First-principles data

Pd4Pt3P2 (P-1) by r2SCAN meta-GGA → states at Fermi level with spin-orbit coupling 0.47 per eV per atom